First-principles data

formula & space group & system & method & remark & result \\
\hline
NaSe (disodium diselenide) & P-1 & - & GGA-PBEsol & - & lowest Γ-point phonon frequency excluding acoustic modes (imaginary reported as negative) 89.05 cm⁻¹ \\
Br2Cl4K2Mn & I4/mmm & - & r²SCAN & - & electron effective mass m* 0.69 m₀ \\
CHf2N5V4 & P3m1 & - & GGA-PBEsol & - & formation energy from the elements -1.2 eV/atom \\
AlCl6Ru & R-3m & +2% [0001] uniaxial strain & r²SCAN+rVV10 & not the ground state; doubtful: the run may have ended in a false, metastable or unconverged electronic or spin state & highest zone-center phonon frequency of the computed cell 562.2 cm⁻¹ \\
Cu3MoAs2 & P-4m2 & - & HSE & - & formation energy from the elements 0.0 eV/atom \\
CsI3Rb2 & P-3m1 & - & DFT-LDA & - & volume 46 Å^3/atom \\
S4Se2Sn2Te & C2 & - & rVV10 & - & hole eff. mass (directional harmonic avg.) 0.573 m₀; Voigt–Reuss–Hill shear modulus 16.59 GPa; Hill Young's modulus EH 42.61 GPa; highest zone-center phonon frequency of the computed cell 285.5 cm⁻¹; Sn2TeS6–Sn2TeSe6 mixing energy (P-31m endmembers as reference) 3.237 meV per atom; Poisson's ratio (Hill) 0.284 \\
WSSe & R3m & - & PBEsol on HSE06 bands with spin–orbit coupling & - & directionally averaged electron mobility at 300 K 629.1 cm2/V·s; basal-plane component of the electron mobility tensor at 300 K 607.6 cm2/V·s; μn (∥ c, T = 300 K) 671.9 cm2/V·s; directionally averaged hole mobility at 300 K 389.5 cm2/V·s; hole mobility in the ab plane at 300 K 469.9 cm2/V·s; hole mobility along the c axis at 300 K 228.8 cm2/V·s \\
FeNiTi4 & P4/mmm & - & GGA-PBEsol & - & formation energy from the elements -0.3 eV/atom \\
TaNbN2 & Amm2 & - & r²SCAN & - & electronic density of states near the Fermi level (within about 0.4 eV) 0.176 states/eV per atom; highest zone-center phonon frequency of the computed cell 673.5 cm⁻¹; NbN–TaN mixing energy (P63/mmc endmembers as reference) -5.682 meV per atom \\
CGe2Sn & R3m & - & PET-OMat-S (machine-learned potential) & - & formation energy from the elements 0.5 eV/atom \\
CGeV2 & R3m & - & SevenNet-0 (machine-learned potential) & without LO-TO splitting & maximum zone-center phonon frequency (no LO-TO splitting) 512 cm⁻¹ \\
ordered HgAs1.25P0.75 & P1 & - & r²SCAN+D4 & doubtful & direction-averaged optical dielectric constant 13.56; n_avg (long-wavelength limit, mean over directions) 3.682 \\
ordered Hf0.25Zr0.75VGe & I4mm & - & HSE & - & calculated bandgap energy 0.0 eV \\
Cs4GaI5 & I4 & - & AM05 & - & calculated bandgap energy 3.3 eV \\
SiZn3 & Pmm2 & - & HISS & - & volume 15 Å^3/atom \\
AgLa4LiMg6 & Fmm2 & - & SevenNet-l3i5 (machine-learned potential) & - & lowest Γ-point phonon frequency excluding acoustic modes (imaginary reported as negative) -144.8 cm⁻¹ \\
Al3V2 & C2/m & uniaxial strain ∥ [001]: +2%, transverse dimensions constant & r²SCAN & - & electronic density of states near the Fermi level (within about 0.2 eV) 0.351 states/eV per atom; strain energy 4.325 meV per atom; longitudinal stress in uniaxial tension (+) or compression (−) 4.777 GPa \\
ordered Mg0.25Zn0.75GeO3 & C2 & - & G0W0+BSE & - & n at 589 nm including e–h interaction 1.865 \\
Cr2In3NiO6 & C2/m & - & HSE & not the ground state & formation energy from the elements -1.5 eV/atom \\
LuDyO4 & Cm & - & r²SCAN & - & formation energy from the elements -3.2 eV/atom \\
F6IrLu & R-3 & - & r²SCAN & - & volume 15 Å^3/atom \\
AsCdNTh & R-3m & - & r²SCAN+rVV10 & - & hole eff. mass (directional harmonic avg.) 0.494 m₀ \\
Ta2Al3 & P4/m & - & HISS+SOC & - & volume 16 Å^3/atom \\